Q: What does HSE give for Co4NiIn5 in P4/mmm?
A: The computed band gap is 0.00 eV.

Task: estimate the vdW-DF3-opt1 result for the (010) face of In2Ga3P2Sb3 in Cm (8.5 Å film).
Answer: computed band gap 0.93 eV

Q: What does r²SCAN give for the (110) surface of TaPt in Pmma (8.7 Å film)?
A: The computed band gap is 0.00 eV.
Experiment gives bulk TaPt (phase not stated) a band gap of 0 eV (a metal, no gap).

Task: estimate the GGA-PBEsol result for CaZnO2 in P3121.
Answer: computed band gap 2.42 eV

Q: What does HSE give for the (10-10) surface of Ti6SnSb2 in P-62m (6.2 Å film)?
A: The computed band gap is 0.00 eV.

Q: What does optPBE-vdW give for the (101) face of Hf3Zn2 in P4/mmm (9.5 Å film)?
A: The computed band gap is 0.00 eV.

Q: What does HSE give for CaMg2S3 in Immm?
A: The computed band gap is 4.12 eV.

Q: What does HSE give for Cu4I3Cl in P-43m (remark: doubtful: the pseudopotential, basis or grid may have caused an error)?
A: The computed band gap is 2.12 eV.

Q: What does HSE give for Mo2Rh4CoNi in Ima2?
A: The computed band gap is 0.00 eV.

Task: estimate the DFT-LDA result for Zr2TiSn2Se10 in C2/m (remark: doubtful: the gap is so narrow that the bands may be crossed or inverted).
Answer: computed band gap 0.12 eV

Task: estimate the r²SCAN result for the (001) surface of La2GaN3 in C2/c (11.9 Å film).
Answer: computed band gap 1.97 eV

Q: What does r²SCAN+SOC give for PdAg4Zn5 in P4/mmm?
A: The computed band gap is 0.00 eV.